Calculated properties

According to r2SCAN+SOC, hole carriers in InBiSe2 in R3m (remark: The undoped crystal's own electrons and holes change the coefficient by 10 μV/K or more up to 10¹⁸ per cm³ at 300 K, up to 10¹⁹ at 600 K and up to 10²⁰ at 900 K, and the second set's often at heavier doping and lower temperature too. Those values hang on the gap, and on giving electrons and holes the same relaxation time. r2SCAN usually makes a gap too narrow. HSE06 gives these bands a gap of 0.20 eV) has an absolute Seebeck coefficient S(T = 600 K) at doping level N = 1e+18 cm⁻³ of 82 μV/K, an absolute Seebeck coefficient S(T = 600 K) at doping level N = 1e+19 cm⁻³ of 288 μV/K, an absolute Seebeck coefficient S(T = 600 K) at doping level N = 1e+20 cm⁻³ of 204 μV/K and an absolute Seebeck coefficient S(T = 600 K) at doping level N = 1e+21 cm⁻³ of 87 μV/K.

According to HSE06+SOC, n-type carriers in alumotantite (aluminum tantalate) has an absolute Seebeck coefficient S(T = 600 K) at doping level N = 1e+18 cm⁻³ of -684 μV/K, an absolute Seebeck coefficient S(T = 600 K) at doping level N = 1e+19 cm⁻³ of -486 μV/K, an absolute Seebeck coefficient S(T = 600 K) at doping level N = 1e+20 cm⁻³ of -290 μV/K and an absolute Seebeck coefficient S(T = 600 K) at doping level N = 1e+21 cm⁻³ of -106 μV/K.

At the HSE06+SOC level, n-type carriers in LaSbF8 in P2_1/m shows an absolute Seebeck coefficient S(T = 600 K) at doping level N = 1e+18 cm⁻³ of -580 μV/K, an absolute Seebeck coefficient S(T = 600 K) at doping level N = 1e+19 cm⁻³ of -382 μV/K, an absolute Seebeck coefficient S(T = 600 K) at doping level N = 1e+20 cm⁻³ of -194 μV/K and an absolute Seebeck coefficient S(T = 600 K) at doping level N = 1e+21 cm⁻³ of -56 μV/K.

At the HSE06+SOC level, n-type carriers in Mo3Mg2O8 in P6_3mc shows an absolute Seebeck coefficient S(T = 600 K) at doping level N = 1e+18 cm⁻³ of -798 μV/K, an absolute Seebeck coefficient S(T = 600 K) at doping level N = 1e+19 cm⁻³ of -600 μV/K, an absolute Seebeck coefficient S(T = 600 K) at doping level N = 1e+20 cm⁻³ of -402 μV/K and an absolute Seebeck coefficient S(T = 600 K) at doping level N = 1e+21 cm⁻³ of -208 μV/K.

At the r2SCAN+SOC level, hole carriers in Hg2(H4TeO6)(H6TeO6)·2H2O in P-1 shows an absolute Seebeck coefficient S(T = 600 K) at doping level N = 1e+18 cm⁻³ of 720 μV/K, an absolute Seebeck coefficient S(T = 600 K) at doping level N = 1e+19 cm⁻³ of 521 μV/K, an absolute Seebeck coefficient S(T = 600 K) at doping level N = 1e+20 cm⁻³ of 324 μV/K and an absolute Seebeck coefficient S(T = 600 K) at doping level N = 1e+21 cm⁻³ of 131 μV/K.

At the r2SCAN+SOC level, holes in cubic perovskite CsCaBr3 in Pm-3m shows an absolute Seebeck coefficient S(T = 600 K) at doping level N = 1e+18 cm⁻³ of 757 μV/K, an absolute Seebeck coefficient S(T = 600 K) at doping level N = 1e+19 cm⁻³ of 559 μV/K, an absolute Seebeck coefficient S(T = 600 K) at doping level N = 1e+20 cm⁻³ of 362 μV/K and an absolute Seebeck coefficient S(T = 600 K) at doping level N = 1e+21 cm⁻³ of 176 μV/K.

At the HSE06+SOC level, n-type carriers in InCuSiTe4 in I-4 shows an absolute Seebeck coefficient S(T = 600 K) at doping level N = 1e+18 cm⁻³ of -625 μV/K, an absolute Seebeck coefficient S(T = 600 K) at doping level N = 1e+19 cm⁻³ of -427 μV/K, an absolute Seebeck coefficient S(T = 600 K) at doping level N = 1e+20 cm⁻³ of -239 μV/K and an absolute Seebeck coefficient S(T = 600 K) at doping level N = 1e+21 cm⁻³ of -95 μV/K.

According to HSE06+SOC, holes in (H3O)2ZrF6 in C2/c (remark: The holes are so heavy that they may hop rather than move in bands, which the calculation assumes) has an absolute Seebeck coefficient S(T = 600 K) at doping level N = 1e+18 cm⁻³ of 872 μV/K, an absolute Seebeck coefficient S(T = 600 K) at doping level N = 1e+19 cm⁻³ of 674 μV/K, an absolute Seebeck coefficient S(T = 600 K) at doping level N = 1e+20 cm⁻³ of 475 μV/K and an absolute Seebeck coefficient S(T = 600 K) at doping level N = 1e+21 cm⁻³ of 275 μV/K.